InAlBSb3 (Cm) / r2SCAN meta-GGA / volume 27.0 Å³ per atom
Ba2SrGa (P4/mmm) / r2SCAN meta-GGA / volume 47.2 Å³ per atom
palladium gold antimonide PdAuSb₄ (P4/mmm) / r2SCAN meta-GGA / volume 25.2 Å³ per atom
LuInO3 (Pnma) / DFT (PBEsol) / volume 12.6 Å³ per atom
FeCo₅Ga₆ intermetallic (Immm) / MACE-MPA-0 (machine-learned potential) / volume 12.0 Å³ per atom
Al₆N₂P₃As (Cm) / r2SCAN meta-GGA / volume 16.8 Å³ per atom
Fe₂Ga₃ intermetallic (P3̄m1) / r2SCAN meta-GGA / volume 14.8 Å³ per atom
barium calcium ruthenium oxide BaCaRu₃O₁₀ (Cm) / SevenNet-0 (machine-learned potential) / volume 14.1 Å³ per atom